(0001)-oriented α-Al$_{2}$O$_{3}$ with a hydroxylated surface (15.3 bridging OH sites/nm²), ordered monolayer of the aminosilane C22H49NSi (O-H* + R-SiMe2(NMe2) → O-SiMe2R* + HNMe2, R = octadecyl), 3.41 molecules per nm², 2 per cell by rev-vdW-DF2 (remark: this kind of calculation missed its lab check) → coating thickness t (highest atom of the surface before coating to highest atom of the monolayer, H ignored) 17.6 Å
diamond cubic Si in Fd-3m, Sn on Si's site next to interstitial H, charge 0, spin 1/2, about C3v symmetry, nucleus: H with 1 Si at 1.56 Å, part of the defect, 4.39 Å from the atom with the most spin by PBEsol on HSE06 geometries (remark: this charge is never the stable one; sensitive to the k-mesh; rough, as it's sensitive to the k-mesh) → ¹H isotropic hyperfine coupling constant 63.5 MHz, ¹H anisotropic hyperfine constant b (A∥ = a + 2b) 0.20 MHz
methylated amorphous SiO2 (a model of SiOCH), with 2.8 Si-CH3 and 1.4 OH per nm², carrying the product of O-H* + RuCpEt(CO)2 → O-RuEt(CO)2* + CpH, reaction RuEt(CO)2* + H2 → RuH(CO)2* + C2H6, 1.45 nm² cell by optB88-vdW//r2SCAN+rVV10 (remark: not checked against measurements; one patch of a glass that a learned potential made; the adsorbed molecule has a nearly broken bond; the slab may have a lower form) → activation barrier relative to the adsorbed state 0.05 eV
anatase TiO2 with 3 Sc for Ti and 1 interstitial Sc in 16 formula units, lowest arrangement found, stress-free, space group P1, the ideal anatase cell's axes a ≤ b by PBEsol on r2SCAN+rVV10 geometries (remark: not checked against measurements) → mean Born dynamical charge of oxygen in the a direction -3.06 e, average Born effective charge of O along the b axis -2.91 e, mean Born effective charge Z*$_{cc}$ of O -2.68 e
Mn atom adsorbed on free-standing graphene containing a divacancy with 4 O-for-C substitutions around its edge by r2SCAN+rVV10 (remark: not checked against measurements; assumes that the spin changes freely) → barrier to cross the sheet from its landing position 1.09 eV
amorphous mixed oxide of indium, gallium and zinc in the atomic proportions 1:3:2, Ga atom (bonded to 5 O; 3.93 Å from the defect) at an O vacancy holding one H (charge +1; as H on metal; the missing O was bonded to 2 In, 1 Ga and 1 Zn; nearest metals Ga at 1.7 Å, In at 2.1 Å, In at 2.6 Å, Zn at 2.6 Å and Ga at 3.7 Å) by r²SCAN (remark: not checked against measurements; a learned potential made the glass; without the cell's charged background, about 0.2 eV higher per unit of positive charge; with the core hole its sign may differ) → initial-state Ga 1s core-level shift (CLS) from the mean Ga binding energy in the defect-free film -0.46 eV, initial-state chemical shift of the Ga 1s XPS binding energy from the same atom's defect-free value 0.07 eV
H atom transfer from adsorbed CH$_{3}$CH$_{2}$CH$_{3}$ to the Si-terminated (112) surface of tetragonal WSi$_{2}$, leaving CH$_{3}$CHCH$_{3}$* by harmonic transition-state theory on RPBE//rev-vdW-DF2 (remark: the reactant is unbound in this method, so this means little) → log10 k$_{f}$(200 °C) in s⁻¹ -4.2, log10 k$_{f}$(300 °C) in s⁻¹ -1.5, log10 k$_{f}$(400 °C) in s⁻¹ 0.5
the reaction Mo(HN(CH3)2)(NH2)* → Mo(NH2)* + HN(CH3)2* on Mo/N-terminated β-Mo2N(001) by RPBE//rev-vdW-DF2 (remark: this method puts whole depositions too far uphill) → ΔE of reaction with adsorbates at infinite separation 0.40 eV
ferroelectric orthorhombic HfO$_{2}$, missing O atom (VO), charge -1, spin 1/2, on the O site with 4 Hf at a mean 2.18 Å, about C1 symmetry, nucleus: Hf with 6 O at 2.10 to 2.22 Å, 3.31 Å from the atom with the most spin by r2SCAN on HSE06 geometries (remark: the electron may be partly the host's own) → spin density integrated over the atom's Voronoi cell 0.167 electrons
loss of one H atom from adsorbed N(CH$_{3}$)$_{2}$ to the W(110) surface, leaving CH$_{3}$NCH$_{2}$* and H* by RPBE//rev-vdW-DF2 (remark: not checked against measurements) → ΔE of reaction with adsorbates at infinite separation -0.86 eV
amorphous mixed oxide of indium, gallium and zinc in the atomic proportions 10:1:1, O atom (bonded to 3 In at 2.08 to 2.17 Å), defect-free, quenched sample 3 by r2SCAN with semicore states (remark: such values missed their lab check; a learned potential made the glass) → NQCC C_Q for ¹⁷O 3.14 MHz
the gas-phase reaction TaCl5 + H2 → TaHCl4 + HCl by transition-state theory on PBE0-D3(BJ) (remark: not checked against measurements; the saddle lies below the separated products) → log10(k′/s⁻¹), with k′ the pseudo-first-order rate constant at 100 Pa co-reactant and 200 °C -7.5, log10(k′/s⁻¹), with k′ the pseudo-first-order rate constant at 100 Pa co-reactant and 300 °C -5.4, log10(k′/s⁻¹), with k′ the pseudo-first-order rate constant at 100 Pa co-reactant and 400 °C -4.0
homogeneous gas-phase protolytic reaction between SiH(CH$_{3}$)$_{3}$ and CH$_{3}$OH producing SiH(CH$_{3}$)$_{2}$(OCH$_{3}$) and CH$_{4}$ by r2SCAN-D4//ωB97X-D3(BJ) (remark: the same calculation in ωB97M-V missed its lab check on activation energies) → enthalpy of the singlet transition state relative to the separated reactants at 298 K 159.6 kJ/mol
clean (001) face of TiSi$_{2}$ in the C54 structure, O atom (bonded to 2 H, and to Ti of the surface) of intact adsorbed H2O, coverage 0.64 per nm² by r2SCAN on r2SCAN+rVV10 geometries (remark: the thin slab distorts; the surface is metastable, as it has a lower form) → ground-state Bader charge of O -1.30 e, net Bader charge of the core-ionized oxygen atom, core-hole charge included -1.35 e, Bader electrons gained by the adsorbate upon core-hole creation (overestimates the charge transfer) 0.67
amorphous In-Ga-Zn oxide (In:Ga:Zn = 2:1:1), O atom (bonded to 3 In and 1 Ga at 2.00 to 2.29 Å), defect-free, quenched sample 6 by r2SCAN with semicore states (remark: such values missed their lab check; a learned potential made the glass) → NQCC C_Q for ¹⁷O 1.33 MHz
am-Ga$_{2}$O$_{3}$, Ga atom (bonded to 5 O; 3.33 Å from the defect) at an O vacancy holding two H (charge +2; as one H on metal and a hydroxyl; the missing O was bonded to 3 Ga; nearest metals Ga at 1.8 Å, Ga at 1.8 Å, Ga at 2.6 Å, Ga at 3.1 Å and Ga at 3.5 Å) by LAK on r2SCAN geometries (remark: such values missed their lab check; a learned potential made the glass) → ⁷¹Ga quadrupolar coupling constant C_Q -20.4 MHz
reaction Ti(CH3CH(CH2)CH3)(N(CH3)2)2Cl* → Ti(CH3C(CH2)CH3)(N(CH3)2)2Cl* + H* on Al-terminated γ-TiAl(110) by RPBE//rev-vdW-DF2 (remark: further bonds break past the saddle) → transition-state energy relative to the adsorbed reactant 1.50 eV
two-atom system of uncharged Kr and Te in free space, lowest electronic state found, spin-unrestricted by scalar-relativistic r2SCAN → difference between the numbers of majority- and minority-spin electrons at 2.2 Å 0.00, difference between the numbers of majority- and minority-spin electrons at 2.4 Å 0.00, difference between the numbers of majority- and minority-spin electrons at 2.6 Å 0.00, difference between the numbers of majority- and minority-spin electrons at 2.8 Å 2, difference between the numbers of majority- and minority-spin electrons at 3 Å 2, difference between the numbers of majority- and minority-spin electrons at 3.25 Å 2
gaseous ZrCl3(NH2)⁺, doublet, cation of: amidotrichlorozirconium by ωB97X-D3(BJ) → distance from central Zr to ligand Cl 2.276 Å, R_Zr–N 2.275 Å, smallest angle between two Zr–Cl bonds at the same Zr atom 115 °, largest ∠Cl–Zr–Cl 116 °, Cl-Zr-N bond angle (min.) 101 °, max. bond angle Cl-Zr-N 104 °
3.12 cat.% Sn-doped tetragonal HfO$_{2}$ (P42/nmc) with 3.12% uncompensated O vacancies per O site, stress-free, one quasi-random Hf31SnO62 cell by r2SCAN+rVV10 (remark: not checked against measurements) → shortest lattice parameter of the pseudocubic cell 5.050 Å, intermediate pseudocubic lattice constant 5.054 Å, longest pseudocubic lattice constant 5.184 Å
V$_{2}$AlC MAX phase in P6$_{3}$/mmc, hexagonal, r2SCAN structure by PBEsol → ballistic-limit conductance per cross-sectional area, current crossing the (0001) plane 0.335 ×10¹⁵ S/m², ballistic-limit conductance per cross-sectional area, current crossing the (10$\bar{1}$0) plane 0.733 ×10¹⁵ S/m², ballistic-limit conductance per cross-sectional area, current crossing the (11$\bar{2}$0) plane 0.731 ×10¹⁵ S/m², ballistic-limit conductance per cross-sectional area, current crossing the (10$\bar{1}$1) plane 0.725 ×10¹⁵ S/m²
H_i in a-In-Ga-Zn-O (In:Ga:Zn = 5:1:3), mean over O sites bonded to 3 In + 1 Zn by r²SCAN (remark: a learned potential made the glass; not checked against measurements) → relative site energy versus the average O site (q = +1) 0.06 eV
the gas-phase dissociation HfCpH2⁻ → HfCpH + H⁻ by ωB97M-V//ωB97X-D3(BJ) (remark: not checked against measurements; a ground state's spin is unsure; spin-contaminated; a structure keeps a stray imaginary mode) → dissociation energy at 0 K 2.72 eV
gas-phase reaction Zr(tBu)Cl3 → ZrHCl3 + Me2C=CH2 by transition-state theory on ωB97M-V//PBE0-D3(BJ) (remark: not checked against measurements) → decadic logarithm of k∞ in s⁻¹ at a temperature of 200 °C -0.3, decadic logarithm of k∞ in s⁻¹ at a temperature of 300 °C 2.2, decadic logarithm of k∞ in s⁻¹ at a temperature of 400 °C 3.9